With PBEsol on rescaled r²SCAN geometries, we obtain for the Ti_Al + H_i defect complex in cubic AlRu (Pm-3m, no. 221) (CsCl-type structure, 108-site supercell, separation 1.90 Å, 2 shared host neighbours, H with 2 Ru and 1 Al neighbours) (remark: not checked against measurements) a binding energy Eb (positive values indicate an attractive interaction) of 0.145 eV. Calculations on an O atom (bonded to 3 In and 1 Ga; to 2 In and 1 Ga without the defect; 2.64 Å from the defect) at interstitial H (charge -1; as H on metal; nearest metals In at 1.9 Å, In at 2.0 Å, Zn at 2.7 Å, Ga at 2.9 Å and In at 3.4 Å) in non-crystalline In–Ga–Zn oxide with [In]:[Ga]:[Zn] = 3:1:1 with LAK on r²SCAN geometries (remark: such values missed their lab check; a learned potential made the glass; usually not the lowest form at this charge) yield a C_Q (e²qQ/h) of ¹⁷O of -3.17 MHz. Calculations on Br on O's site in monoclinic HfO2 (P21/c) (charge +2, spin 1/2, on the O site with 3 Hf at a mean 2.08 Å, about C1 symmetry, nucleus: Hf with 7 O at 2.04 to 2.30 Å, 2.12 Å from the atom with the most spin) with r²SCAN on HSE06 geometries (remark: this charge is never the stable one; the isotropic part lacks core polarization) yield an isotropic hyperfine coupling constant of ¹⁷⁷Hf of -14.8 MHz and an axial part (A∥ − A_iso)/2 of the ¹⁷⁷Hf hyperfine tensor of -0.55 MHz. Calculations on the reaction Ru(cymene)(chd)* → Ru(cyclo[CH2CHCHCHCHCH])(cymene)* + H* on Ru(0001) precovered with 5.0 O per nm² (1.59 nm² cell, chd: 1,3-cyclohexadiene, cymene: p-cymene) with RPBE//rev-vdW-DF2 (remark: any barrier to entering the layer is left out) yield a transition-state energy relative to the gas-phase reactant of 1.65 eV. Calculations on a C atom (in C6H16HfN2; bonded to 2 H, N and C; one of 2 alike) of the adsorbed product of the step O-H* + O-Hf(NEtMe)3* → (O)2Hf(NEtMe)2* + HNEtMe (earlier: Hf(NEtMe)4 binds at O-H and loses NEtMe as HNEtMe) on OH-terminated m-ZrO2(001) (7.5 bridging OH nm⁻²) (at a coverage of 0.93/nm²) with PBEsol ΔSCF on r²SCAN+rVV10 geometries (remark: its lab check passed, but had no case like this; the product may have lower forms) yield a C 1s binding energy (referenced to the vacuum level of the adsorbate-free surface, calibrated to one measured line) of 290.31 eV. Calculations on polar orthorhombic ZrO2 (space group Pca2_1) with 6.25% of the cations replaced by Ca and 6.25% by Mo (at zero stress, single quasirandom Zr28Ca2Mo2O64 supercell without domain walls, tensor axes: 1 long axis, 3 along P (P = 0 in fluorite)) with r²SCAN+rVV10 (remark: not checked against measurements) yield an elastic stiffness coefficient c11 (Voigt notation) of 311 GPa, an elastic stiffness coefficient c22 (Voigt notation) of 350 GPa, an elastic stiffness coefficient c33 (Voigt notation) of 346 GPa, an elastic stiffness coefficient c23 (Voigt notation) of 111 GPa, an elastic stiffness coefficient c13 (Voigt notation) of 89 GPa and an elastic stiffness coefficient c12 (Voigt notation) of 114 GPa. Calculations on the second transition state in the aqueous cleavage of the Si-O bond of Si(CH3)2-O in the ring Si(CH3)2O(SiH2O) (a cluster model of a low-k organosilicate) by acid hydrolysis with H3O⁺ (3 further explicit waters, etchant at 1 mol/L, associative path; at this point: Si-O breaks and H transfer) with ωB97M-V/SMD//B3LYP-D4 yield a Wiberg index of the scissile Si–O bond to the leaving group of 0.36, an IAO net charge q(Si) of the central atom of 1.66 e and a q_IAO(leaving O) of -0.93 e. Calculations on a normal Si-Si linkage near the interface of Si-lattice-matched strained Si0.75Ge0.25(001) with SiO2 (1.6 Å into the Si0.75Ge0.25 from interface 1, total charge 0, reaction: Si-Si + H2S → Si-SH + H-Si) with r²SCAN+rVV10 + transition-state theory with a kT/h prefactor (remark: one path at one site in one model; an end point may not be fully relaxed; more than one step, with one saddle converged; the reactants have a lower arrangement; not checked against measurements) yield a base-10 logarithm of the zero-point-corrected forward rate in s⁻¹ at 125 °C of -12.4 and a base-10 logarithm of the zero-point-corrected forward rate in s⁻¹ at 400 °C of -1.8. With HSE, we obtain for an O vacancy holding one H in amorphous In-Ti oxide (In:Ti = 5:1) (remark: a learned potential made the glass; not checked against measurements) a std. dev. of ΔEr per H over sites, vacancy filled from H2 gas, charge 0 when empty and +1 when filled, Fermi level at the conduction band minimum of 0.42 eV and a std. dev. of ΔEr per H over sites, vacancy filled from H2 gas, charge +2 when empty and +1 when filled, Fermi level at the conduction band minimum of 0.55 eV. With HSE06 on r²SCAN geometries, we obtain for an O atom (bonded to 2 In and 1 Ga at 1.87 to 2.09 Å) in non-crystalline In–Ga–Zn oxide with [In]:[Ga]:[Zn] = 2:1:2 (quenched, defect-free, sample ID 7) (remark: such values missed their lab check; a learned potential made the glass) a C_Q (e²qQ/h) of ¹⁷O of 5.28 MHz. With r²SCAN+rVV10, we obtain for N-covered InP(110) at a coverage of 2.7 N atoms/nm², starting from the clean surface (in-plane supercell area: 1.47 nm2) (remark: a rebuilt layer, which a real surface needn't reach) an initial-state mean Bader charge of the surface indium atoms that go on to bond 1 added N of 0.91 e, a mean net atomic charge (Bader) after modification, surface In with 1 added N neighbors of 1.14 e, an average initial length of the In–P back bonds left unbroken by the modification, for surface In atoms that bond to 1 added N of 2.551 Å and a mean d(In–P) of intact back bonds, post-modification, surface In with 1 added N of 2.529 Å. Calculations on aniline adsorbed on β-Si3N4(10-10) with 4.5 NH2 and 4.5 NH per nm² (associative (non-dissociative) adsorption at 0.76 nm⁻²) with ωB97M-V//r²SCAN+rVV10 (remark: not checked against measurements) yield an adsorption energy (negative if bound) of -0.88 eV. With HSE06 on r²SCAN geometries, we obtain for an H on metal at an O vacancy holding one H (charge +1) in non-crystalline In–Ga–Zn oxide with [In]:[Ga]:[Zn] = 4:1:1 (remark: such values missed their lab check, which had only other elements; a learned potential made the glass; some sites include a lasting rearrangement of the glass) a ²H C_Q magnitude (mean of 21 sites) of 0.044 MHz, a smallest absolute ²H quadrupole coupling constant C_Q among 21 sites of 0.016 MHz, a max. absolute ²H QCC (C_Q, 21 sites) of 0.080 MHz, a variability (1 SD) in the magnitude of the ²H QCC (C_Q) across 21 sites of 0.018 MHz, a size of the quadrupole coupling C_Q of ²H, mean over the 11 sites where it's bonded to 2 In of 0.044 MHz and a mean abs(C_Q) of ²H over 3 sites coordinated by 1 In and 1 Ga of 0.061 MHz. Calculations on Zr on Si's site next to interstitial Cu in α-quartz SiO2 (P3221) (charge +2, spin 1/2, about C1 symmetry, nucleus: Si with 4 O at 1.59 to 1.66 Å, 2.82 Å from the atom with the most spin) with PBEsol on HSE06 geometries (remark: the isotropic part lacks core polarization) yield an A_iso(²⁹Si) of 4.09 MHz and an axial component b of the ²⁹Si hyperfine tensor (A∥ = a + 2b) of -0.57 MHz. With r²SCAN+rVV10, we obtain for a 2-atom Re cluster on bare TiC(100) (lowest flat-lying form) a minimum Re-Re interatomic distance in the cluster of 2.45 Å, a shortest interatomic distance to C in the surface of 1.96 Å, an overall charge state of the cluster from Bader charge analysis of 0.85 e, a net spin magnetization of the cluster by Hirshfeld partitioning of 0.8 Bohr magnetons and an adhesion energy relative to the free cluster frozen in its supported geometry (positive = bound) of 7.77 eV. With PBEsol + Kubo-Greenwood, we obtain for a random distribution of Cl on the Si sublattice of orthorhombic NiSi (Pnma, no. 62) (Si-site fraction 6%, overall site fraction 3.1/100, no phonons, direction-averaged) a residual electrical resistivity of 80.2 μΩ·cm and a specific residual resistivity of the defects ρ0/c of 26 μΩ cm per % of sites. With RPBE, we obtain for a single adatom of Sb at a step of type A (square microfacet) on Co(0001) (remark: the same calculation in r2SCAN+rVV10 missed its lab check on barriers) an upper-terrace diffusion barrier (hopping) of 0.064 eV, an Ed for hopping along the lower side of the step edge of 0.338 eV, a step-down diffusion barrier via the hopping mechanism, relative to the upper-edge site of 0.557 eV, a step-edge (Ehrlich–Schwoebel) barrier for interlayer hopping, descent saddle minus terrace saddle of 0.485 eV, an Ea for step descent by exchange (initial state at the upper step edge) of 0.388 eV and a saddle-point energy for step descent by exchange relative to the terrace-diffusion saddle point of 0.316 eV. With DD-r²SCAN, we obtain for In on Si's site next to interstitial Ni in diamond cubic Si (Fd-3m) (in its lowest form at each charge) a relaxation volume in charge state 0 of 16.9 Å3, a lowest (most negative or least positive) strain derivative of the formation energy among defect orientations, (001) biaxial tension, q = 0 of -155 meV/%, a biaxial strain coefficient of the defect formation energy ((001) plane, tensile positive), highest value over all orientations, charge state 0 of -86 meV/%, a dE_f/dε for uniaxial stress ∥ [110] (ε > 0 in tension, q = 0, min. over orientations) of -87 meV/% and a highest slope of formation energy vs. tensile strain among defect orientations, uniaxial stress along [110], charge 0 of 7 meV/%. With r²SCAN+rVV10, we obtain for wurtzite ZnO with Ca on 8.33% of the cation sites ((0001) film at +2% biaxial strain, one quasi-random Zn44Ca4O48 cell, uniform polarization reversal through the layered hexagonal structure) (remark: not checked against measurements) an energy barrier to polarisation reversal, ΔEb of 129.0 meV per formula unit, an E_reversed − E_initial (dopants fixed in place) of 0.0 meV per formula unit and a ferroelectric polarization Ps along c, half of the total reversal 2P_s of 71.1 μC/cm2. With HSE06 on r²SCAN geometries, we obtain for an In atom (bonded to 6 O at 2.10 to 2.37 Å) in a-In-Ga-O (cation ratio In:Ga = 1:1) (quenched, defect-free, sample ID 6) (remark: such values missed their lab check, which had only other elements; a learned potential made the glass) a ¹¹⁵In C_Q of -201 MHz. With r²SCAN with half a core hole, we obtain for an O atom (neighbours Zn at 1.98 Å (which has 4 O), In at 2.08 Å (5 O), In at 2.15 Å (6 O)) in a-In-Zn-O (cation ratio In:Zn = 5:1) (pristine structure from quench run 3, 1 eV line broadening, absolute energy scale set by the measured peak of ZnO) (remark: not checked against measurements; a learned potential made the glass) an O K-edge absorption cross section at the 1st of 3 peaks of 0.97 Mb, a X-ray absorption cross-section σ at the 2nd of 3 O K-edge peaks of 0.92 Mb and a maximum cross-section of the 3rd of 3 peaks in the O K-edge absorption spectrum of 0.46 Mb. Calculations on C on Si's site near the interface of SiO2 on 4H-SiC(1-100) (2.1 Å into the 4H-SiC from interface 2, at a site bonded to 4 C) with HISS (remark: one site in one model; shallow levels aren't counted) yield a stable charge state q for all Fermi levels in the 4H-SiC gap of 0.00 e. Calculations on SiH2CH3 adsorbed on Si-terminated MnP-type RhSi(011) (axes b < a < c) precovered with 12.6 Si per nm² (periodic surface cell of 1.58 square nanometres) with rev-vdW-DF2 (remark: the search may have missed a lower arrangement of the layer) yield a shortest adsorbate-surface Si-Si bond length of 2.36 Å, an internal C-H bond length of the adsorbate of 1.10 Å, an internal C-Si bond length of the adsorbate of 1.88 Å and an internal Si-H bond length of the adsorbate of 1.50 Å. With r²SCAN+rVV10 on rev-vdW-DF2 geometries, we obtain for an ordered monolayer of the amine C12H27N (R-NH2 → RNH2*, R = dodecyl) on uncoated ZrN(100) substrate (coverage 3.18 molecules nm⁻², 1 per surface cell) (remark: not checked against measurements) a reaction energy per molecule relative to the uncoated surface and gas-phase molecules (negative = favorable) of -2.06 eV and a substrate workfunction (WF) before SAM deposition of 2.28 eV.